First-principles data

MVS run on RbYSe2 (R-3m) finished: calculated band-gap energy = 2.60 eV
LDA run on B1 tantalum(IV) carbide finished: average DOS within approximately ±0.2 eV of the Fermi level = 0.313 states/eV per atom, mean Fermi velocity ⟨v_F⟩ = 9.573 10⁵ m/s